DFT results

With PBEsol, we obtain for the (100) face of LaIr2Si2 in #139 (6.2-Å-thick slab) a DOS within ~0.2 eV of EF of 0.624 states/eV per atom. With PBEsol, we obtain for the (10-10) face of hcp Cu (13.1-Å-thick slab) a DOS within ~0.2 eV of EF of 0.356 states/eV per atom. With vdW-DF, we obtain for the (11-20) surface of HfZrCN in R3m (8.2 Å film) a DOS within ~0.2 eV of EF of 0.276 states/eV per atom. Calculations on the (110) face of IrRhZnGe in #216 (4.3-Å-thick slab) with PW91 yield a DOS within ~0.2 eV of EF of 0.671 states/eV per atom. With r²SCAN, we obtain for the (100) surface of PdNiSi2 in Pmn21 (6.8 Å film) a DOS within ~0.2 eV of EF of 0.380 states/eV per atom. Calculations on the (010) surface of TaNb2C3 in Immm (4.5 Å film) with PBE (remark: doubtful: the k-mesh, or the interpolation on it, may be too coarse) yield a DOS within ~0.2 eV of EF of 0.371 states/eV per atom. With revPBE, we obtain for the (110) face of Fe2PtPd in #47 (8.7-Å-thick slab) a DOS within ~0.2 eV of EF of 0.891 states/eV per atom, a spin polarization P close to the Fermi level of -60.19 % and a maximum local spin moment of 3.042 μ_B. With revPBE, we obtain for the (11-20) face of VSnH in #187 (8.1-Å-thick slab) a DOS within ~0.2 eV of EF of 0.743 states/eV per atom. With LDA, we obtain for a 2D sheet of ReSSe in #164 (3 ML) a DOS within ~0.2 eV of EF of 0.597 states/eV per atom. Calculations on the (110) face of ordered Mg0.5Cd0.5Ag in #225 (4.7-Å-thick slab) with r²SCAN (remark: doubtful) yield a DOS within ~0.2 eV of EF of 0.467 states/eV per atom. With WC, we obtain for the (100) surface of SnSi2CGe2 in Imm2 (5.8 Å film) a DOS within ~0.2 eV of EF of 0.305 states/eV per atom. With PBEsol, we obtain for the (001) face of SnBi in #64 (13.0-Å-thick slab) (remark: doubtful) a DOS within ~0.2 eV of EF of 0.507 states/eV per atom.